With GGA-PBEsol, we obtain for SnGe2SSe2 [P3m1] (remark: without LO-TO splitting) a highest optical phonon frequency at Γ of 240 cm⁻¹.
With GGA-PBEsol, we obtain for intermetallic TaW3Pt2 [Cmmm] (remark: without LO-TO splitting) a highest optical phonon frequency at Γ of 212 cm⁻¹.